Crystal, Case, Functional, Remark, Result
otherwise H-saturated Si(111), "reaction NH3(g) → NH2* + H* (dissociative adsorption) at two neighbouring top atoms (bare Si and bare Si), 1.15 nm² simulation cell", HSE06-D3(BJ)//r2SCAN+rVV10, not checked against measurements, adsorption energy before reaction (negative if bound) -1.46 eV; reaction energy (from the separated reactants to the product) -2.49 eV
OH-covered amorphous SiO2 (4.1 nm⁻²), "etch step (*O)2SiF2 + H2O(g) → (*O)SiF2(OH) + *OH (H2O breaking the Si-O back bond; once the site has reacted with 1 HF), initial bond lengths at one Si site: Si–F 1.57 and 1.58 Å, Si–O 1.59 and 1.61 Å, cell area 1.45 nm²", rev-vdW-DF2//r2SCAN+rVV10, "not checked against measurements; one patch of a glass that a learned potential made; one site of one small amorphous model; the surface is metastable, as it has a lower form", "adsorption energy before reaction (negative if bound) -0.67 eV; reaction energy (from the separated reactants to the product) -0.13 eV; reaction energy (from the separated reactants to the product, at the best site found) -0.46 eV"
β-phase Si3N4 (0001) surface functionalized with NH2 at 6.0 groups/nm² and NH at 6.0 groups/nm², "etch step (*N)2(*NH)SiF + H2O(g) → (*N)2SiF(OH)···*NH2 (H2O adding across the Si-N back bond (to *NH); biaxially strained by -4%), lateral cell size: 1.38 nm²", HSE06-D3(BJ)//r2SCAN+rVV10, not checked against measurements, adsorption energy before reaction (negative if bound) -0.43 eV; reaction energy (from the separated reactants to the product) 0.77 eV
otherwise H-covered Si(001) with a (2×1) reconstruction, "reaction SiH3Cl(g) → SiH2Cl* + H* (dissociative adsorption; SiH2Cl goes to the Ge atom and H to the Si atom) at the two atoms of one dimer (bare Si and bare Ge), 2.36 nm² simulation cell", RPBE//r2SCAN+rVV10, not checked against measurements, adsorption energy before reaction (negative if bound) 0.01 eV; reaction energy (from the separated reactants to the product) -1.45 eV
bare amorphous InGaZnO4, "etch step *ZnCl + HCl(g) → *ZnCl-Cl + H (on 1 O) (HCl splitting its H-Cl bond; once the site has reacted with 1 HCl), at a site with one Zn that starts bonded to O at 1.96, O at 1.97, O at 2.05 and Cl at 2.30 Å, 1.16 nm² cell", HSE06-D3(BJ)//r2SCAN+rVV10, not checked against measurements; one patch of a glass that a learned potential made; the reference surface relaxed to a lower form, adsorption energy before reaction (negative if bound) -0.43 eV; reaction energy (from the separated reactants to the product) -0.98 eV
"Ge(111), with one H on each top Ge atom", "etch step (*Ge)3GeH + H2(g) → (*Ge)2GeH2 + *GeH (H2 breaking the Ge-Ge back bond), 1.25 nm² cell", rev-vdW-DF2//r2SCAN+rVV10, not checked against measurements, adsorption energy before reaction (negative if bound) -0.03 eV; reaction energy (from the separated reactants to the product) 1.12 eV